Compound; Space group; System; observed; Theory; Result
FrCdAs; P4/nmm; -; -; r2SCAN+rVV10; "rigidity modulus 16 GPa; elastic modulus (E) 40 GPa"
monoclinic NaCuHgHfO4; P2/m; -; -; hybrid DFT (HSE06); theoretical bandgap 3.24 eV
RaTiO3; Pm-3m; -; -; r2SCAN+rVV10; "ρ 8.12 g/cm3; energy relative to competing phases 21 meV atom⁻¹; cohesive energy (E_coh) 6.38 eV atom⁻¹"
Ti2CoAl3; P63/mmc; -; -; DFT (r2SCAN); "largest atom-resolved magnetic moment 0.81 μB; magnetization 0.36 T; magnitude of the spin polarization at the Fermi level 8 %; FM stabilisation energy against the most favourable competing order 43 meV per magnetic atom"
trigonal Ti2W; P-3m1; -; -; DFT (r2SCAN); "largest atom-resolved magnetic moment 0.44 μB; magnetization 0.00 T; magnitude of the spin polarization at the Fermi level 0.00 %; FM stabilisation energy against the most favourable competing order -10 meV per magnetic atom"
trigonal Mg2AlSiSe4; P-3m1; neutral Se monovacancy; -; hybrid DFT (HSE06); net moment change per monovacancy (ΔM_vac) 0.00 μB
Li8Ag24Po5; P-3; neutral Li vacancy, Li-rich; -; DFT (r2SCAN); formation energy 1.49 eV
trigonal ZrTe2; P-31c; -; ZrTe2 (P-3m1): density 6.38 g/cm³; r2SCAN+D4; "ρ 5.73 g/cm3; energy relative to competing phases 19 meV atom⁻¹; Fermi-level density of states 0.17 per eV per atom"
tetragonal Cs2Ca6Au2SnSb3; P4mm; -; -; r2SCAN+rVV10; net magnetic moment μ 0.00 μB/atom
rhombohedral Ba2Pd3Ag14; R-3m; -; -; DFT (r2SCAN); "ρ 9.19 g/cm3; energy relative to competing phases 14 meV atom⁻¹; cohesive energy (E_coh) 3.16 eV atom⁻¹; Fermi-level density of states 0.33 per eV per atom"
tetragonal Rh3Cu; I4/mmm; -; -; DFT (r2SCAN); net magnetic moment μ 0.00 μB/atom
YCu3Al2; P6/mmm; -; -; DFT (r2SCAN); ΔE_f -0.38 eV atom⁻¹